Computed values

Formula & Space group & System & Functional & Volume [Å³/atom] \\
\hline
K5Ti3O8 & P-1 & - & r2SCAN+rVV10 & 21.0 \\
Na3Li4Cu2Br11 & P-1 & - & r2SCAN meta-GGA & 25.7 \\
ScLi$_{5}$S$_{4}$ & P222$_{1}$ & no spin & r2SCAN meta-GGA & 18.5 \\
gadolinium oxyfluoride & P6$_{3}$/m & - & r2SCAN meta-GGA & 17.1 \\